substitutional C at the O site in orthorhombic Hf0.5Zr0.5O2 between TiN(111) electrodes with an excess of 5.6 O per nm², in orthorhombic Hf0.5Zr0.5O2, 6.7 Å from the outermost electrode plane at interface 1, site coordinated by 2 Hf and 1 Zr, 6.3×10¹³ cm⁻² | DFT-HSE06 (remark: one site in one model; includes a wider rearrangement of the stack; run without spin; not checked against measurements) | defect formation energy (DFE) at the electrode's EF, w.r.t. C(graphite) and molecular O2: 5.57 eV
interstitial N in a heterostructure of amorphous HfO2 between TiN(001) electrodes, at interface 1, 2.2 Å away from the last atomic plane of the electrode, 8.6×10¹³ cm⁻² | DFT-PBEsol (remark: one site in one model; the defect moves or rebonds away from this site; includes a wider rearrangement of the stack; not checked against measurements) | formation energy at the metal gate Fermi level, chemical potential from N2 molecules: -1.13 eV
H on O's site in a stack of monoclinic HfO2(010) between Mo(110) electrodes with 5.6 more O per nm², 1.8 Å from the electrode's outer plane at interface 1, at a site bonded to 2 Hf + 1 Mo, 9.4×10¹³ per cm² | DFT-r2SCAN (remark: one site in one model; not checked against measurements) | E_form (EF = electrode Fermi level, μ referenced to molecular H2 and O2): 4.18 eV
F substituting for O in a stack of amorphous ZrO2 sandwiched between TiN(001) electrodes, with 5.2 nm⁻² of excess O, 1.9 Å from the outermost electrode layer at interface 1, site with 1 Ti + 2 Zr nearest neighbours, areal density 8.6×10¹³ cm⁻² | DFT-PBEsol (remark: one site in one model; not checked against measurements) | E_form (EF = electrode Fermi level, μ referenced to molecular F2 and O2): -0.34 eV
Ru on Al's site in a stack of amorphous Al2O3 between Ru(0001) electrodes, 2.0 Å from the outermost electrode layer at interface 1, site with 3 O + 2 Ru nearest neighbours, areal density 10.5×10¹³ cm⁻² | DFT-r2SCAN (remark: one site in one model; not checked against measurements) | formation energy at the electrode's Fermi level (against hcp Ru and fcc Al): 4.63 eV
La on Al's site in a stack of amorphous Al2O3 between Mo(110) electrodes, 2.7 Å from the electrode's outer plane at interface 1, at a site bonded to 4 O, 8.9×10¹³ per cm² | DFT-PBEsol (remark: one site in one model; includes a wider rearrangement of the stack; not checked against measurements) | formation energy at the electrode's Fermi level (against double hcp La and fcc Al): -0.90 eV
an O vacancy in a stack of amorphous HfO2 between TaN(001) electrodes with 4.8 more O per nm², 9.6 Å from the electrode's outer plane at interface 2, in the amorphous HfO2, at a site bonded to 4 Hf, 8.0×10¹³ per cm² | DFT-r2SCAN (remark: one site in one model; not checked against measurements) | formation energy at the metal gate Fermi level, chemical potential from O2 molecules: 6.06 eV | O scavenging energy, site to pre-existing electrode N vacancy (negative if favorable): 4.15 eV | segregation energy of this site's O to the nearer interface (negative = segregation favored): 3.20 eV
interstitial O in a stack of monoclinic HfO2(010) between Pt(111) electrodes, 9.6 Å from the electrode's outer plane at interface 2, in the monoclinic HfO2, 9.4×10¹³ per cm² | DFT-r2SCAN (remark: one site in one model; a lone defect's would differ; only one void was searched; not checked against measurements) | formation energy at the metal gate Fermi level, chemical potential from O2 molecules: 0.50 eV
O vacancy in Ti3AlC(001)/a-HfO2/Ti3AlC(001), 2.1 Å from the outermost electrode layer at interface 2, site with 2 Hf + 1 Ti nearest neighbours, areal density 7.2×10¹³ cm⁻² | DFT-PBEsol (remark: one site in one model; not checked against measurements) | formation energy at the metal gate Fermi level, chemical potential from O2 molecules: 5.61 eV | reaction energy for O scavenging from this site by the electrode, interstitial incorporation in its interior (negative = exothermic): 1.27 eV | O scavenging energy, site to pre-existing electrode C vacancy (negative if favorable): -0.34 eV | segregation energy of this site's O to the nearer interface (negative = segregation favored): 0.45 eV
Si on Zr's site in a stack of orthorhombic Hf0.5Zr0.5O2 between W(001) electrodes with 6.0 more O per nm², 3.5 Å from the electrode's outer plane at interface 1, in the orthorhombic Hf0.5Zr0.5O2, at a site bonded to 7 O, 7.5×10¹³ per cm² | DFT-PBEsol (remark: one site in one model; the defect moves or rebonds away from this site; includes a wider rearrangement of the stack; not checked against measurements) | formation energy E_f with EF set by the electrode (Si and hcp Zr references): 3.65 eV
an O vacancy in a stack of amorphous Ta2O5 between TiN(001) electrodes, 9.0 Å from the electrode's outer plane at interface 1, in the amorphous Ta2O5, at a site bonded to 3 Ta, 8.6×10¹³ per cm² | DFT-r2SCAN (remark: one site in one model; only metastable here; includes a wider rearrangement of the stack; not checked against measurements) | formation energy at the metal gate Fermi level, chemical potential from O2 molecules: 5.43 eV | scavenging energy to move this site's O into the electrode (negative if favourable), on an inner site of the electrode's N, which is pushed towards the interface or into it: 5.92 eV | O scavenging energy, site to pre-existing electrode N vacancy (negative if favorable): 0.71 eV | segregation energy of this site's O to the nearer interface (negative = segregation favored): 2.04 eV
La on Ru's site in a stack of amorphous HfO2 between Ru(0001) electrodes, 1.0 Å from the outermost electrode layer at interface 1, site with 1 Hf + 9 Ru nearest neighbours, areal density 10.5×10¹³ cm⁻² | DFT-HSE06 (remark: one site in one model; the defect moves or rebonds away from this site; run without spin; a hybrid's energy for a metal is a doubtful reference; not checked against measurements) | formation energy E_form at the metal electrode's Fermi level (chemical potentials from dhcp La and hcp Ru): -0.04 eV
oxygen vacancy defect in an amorphous HfO2 capacitor with top and bottom W(110) electrodes, in the a-HfO2 dielectric, 5.8 Å from the terminating plane of the electrode at interface 1, first shell of 4 Hf, density per area 8.8×10¹³ cm⁻² | DFT-HSE06 (remark: one site in one model; not checked against measurements) | formation energy at the metal gate Fermi level, chemical potential from O2 molecules: 5.85 eV | reaction energy for O scavenging from this site by the electrode, interstitial incorporation in its interior (negative = exothermic): 6.37 eV | segregation energy of this site's O to the nearer interface (negative = segregation favored): 1.48 eV
H replacing O in the TaC(001)/m-HfO2(001)/TaC(001) MIM stack, 1.9 Å from the outermost electrode layer at interface 1, site with 2 Hf + 1 Ta nearest neighbours, areal density 7.5×10¹³ cm⁻² | DFT-r2SCAN (remark: one site in one model; includes another atom's leaving its site; includes a wider rearrangement of the stack; not checked against measurements) | E_form (EF = electrode Fermi level, μ referenced to molecular H2 and O2): 4.28 eV